C in Fd-3m, Mg–N complex (Mg_C–N_C), charge +1, spin 1, about C3v symmetry, nucleus: C with 4 C at 1.48 to 1.55 Å, 1.48 Å from the atom with the most spin, mean of 3 alike / r²SCAN on HSE06 geometries (remark: in a test radical the isotropic part was over 25% off the all-electron value) / ¹³C Fermi contact term a: -7.07 MHz / dipolar ¹³C hyperfine coupling constant T (A∥ = a_iso + 2T): 1.06 MHz
4H-SiC in P6_3mc, B–Mg complex (B_Si–Mg_Si), 4H polytype, charge +1, spin 1, on the quasi-cubic site of Si and the quasi-cubic site of Si, about C1 symmetry, nucleus: C with 3 Si at 1.85 to 1.87 Å and 1 Mg at 2.21 Å, 3.36 Å from the atom with the most spin / DFT-HSE06 / ¹³C Fermi contact term a: 24.3 MHz / dipolar ¹³C hyperfine coupling constant T (A∥ = a_iso + 2T): 17.5 MHz / net unpaired spin inside the atomic Voronoi polyhedron: 0.376 electrons / s-projected spin magnetization within the atom's PAW sphere: 0.013 electrons / p contribution to the site's PAW-sphere spin magnetisation: 0.200 electrons